Nb<sub>3</sub>TiC<sub>2</sub>Ge<sub>2</sub> (space group P3m1, trigonal) was studied in SevenNet-l3i5 (machine-learned potential), where its formation energy from the elements equals -0.6 eV/atom.